According to r²SCAN+rVV10, MgHg3Se4 (P-43m) has an elongation of the Wulff shape of 1, a flatness of the Wulff construction of 1, an area-weighted mean surface energy from the Wulff construction of 0.26 J m⁻² and an E_form (5 nm NP) of -0.453 eV/atom.
According to the study of a defect (r²SCAN, along one configuration coordinate), a Mn-on-Si substitution in MgZnSi2As4 (I-4) has a full width at half-maximum (FWHM) of the defect-related PL band at 300 K of 0.15 eV.
According to GGA-PBEsol, the (20-1) face of Ti4C3 (C2/m) has a surface energy per unit area of 2.1 J m⁻².
According to GGA-PBEsol, Y5SbTe4 (I4/m) has a bulk modulus of 68 GPa.
At the r²SCAN level, LiCaGaN2 (P21/c) (remark: no self-trapped carrier was found) shows a stabilisation energy of the self-trapped hole relative to the delocalised hole of 0.00 eV.
At the r²SCAN level, the (10-14) face of CoCu (R-3m) shows a surface energy per unit area of 2.0 J m⁻².
According to r²SCAN+rVV10, the neutral Se vacancy in Mg2CdSe3 (C2/m) has a change in net spin moment caused by a single vacancy of 0.00 μ_B.
According to HSE, α-ZnP2O6 has a theoretical E_gap of 7.2 eV.